Computed values

Within r2SCAN meta-GGA, orthorhombic La2AuGa (Amm2) is found to have an ε1 at 633 nm of -4.5 and an imaginary part of the relative permittivity at 633 nm of 18.
Within r2SCAN+U shifted to the HSE06 gap, tetragonal NiFePa2O8 (I-4) is found to have a calculated absorption onset energy minus bandgap of 0.20 eV, a threshold energy for direct absorption of 10 per micrometer of 2.84 eV, a direct optical absorption coefficient α at λ = 589 nm of 0.00 per μm and a photovoltaic efficiency limit of a 0.5 μm film from direct optical transitions of 9.3 %.
Within r2SCAN meta-GGA, orthorhombic Sc2SnO (Pnma) is found to have a normalized volume derivative of the magnetic moment, (V/M)(dM/dV) of 0.23 and a K of 79.3 GPa.
hexagonal Cs5NaAs2 (P63/mmc) was studied in r2SCAN+rVV10 shifted to the HSE06 gap, where its calculated absorption onset energy minus bandgap equals 0.42 eV, its threshold energy for direct absorption of 10 per micrometer equals 1.51 eV, its direct optical absorption coefficient α at λ = 589 nm equals 13 per μm and its photovoltaic efficiency limit of a 0.5 μm film from direct optical transitions equals 11.2 %.
trigonal LaSc2O2N (P-3m1) was studied in r2SCAN meta-GGA, where its orbital-resolved DOS at EF for La 5d (eV⁻¹ per La atom) equals 0.29, its orbital-resolved DOS at EF for La 4f (eV⁻¹ per La atom) equals 0.084, its orbital-resolved DOS at EF for Sc 3d (eV⁻¹ per Sc atom) equals 0.29, its orbital-resolved DOS at EF for O 2p (eV⁻¹ per O atom) equals 0.034 and its orbital-resolved DOS at EF for N 2p (eV⁻¹ per N atom) equals 0.019.
Within r2SCAN meta-GGA, tetragonal LaNiAgGa2 (P4/nmm) is found to have a per-atom electron population of the occupied Ag(4d) states of 9.7, a normalized first moment of the occupied Ag 4d projected density of states about EF of -5.03 eV, a per-atom electron population of the occupied Ga(4s) states of 1.2, a normalized first moment of the occupied Ga 4s projected density of states about EF of -6.35 eV, a per-atom electron population of the occupied Ga(4p) states of 2.3 and a normalized first moment of the occupied Ga 4p projected density of states about EF of -2.46 eV.
orthorhombic ScNi5B2 (Immm) was studied in r2SCAN meta-GGA, where its absorptive part of the interband relative permittivity at 3 eV equals 12 and its absorptive part of the interband relative permittivity at 5 eV equals 6.5.
Within r2SCAN meta-GGA, tetragonal Hf2TaNi9 (P4/mmm) is found to have a 450 nm reflectance of 61 %, a 550 nm reflectance of 64 %, a 633 nm reflectance of 60 % and a 650 nm reflectance of 59 %.